Si, H–O complex (H_i–O_i), charge -1, atom: Si with 1 H at 1.63 Å, 1 O at 1.68 Å and 3 Si at 2.33 Å, 1.6 Å from the defect | r²SCAN ΔSCF (remark: such values missed their lab check; one k-point can split like atoms by about 0.3 eV; the frozen core may make Si's shifts 10 to 20% too large) | initial-state contribution to the Si 2p core-level shift relative to the perfect crystal -0.53 eV | final-state contribution to the Si 2p core-level shift relative to the perfect crystal 0.18 eV